Simulation summary

Within r2SCAN, NbTaAl (Imma) (on the lattice of NbWAl) is found to have a mean distance to the nearest neighbour of 2.732 Å and a mean distance from the Ta site to its 6 nearest neighbours of 2.597 Å.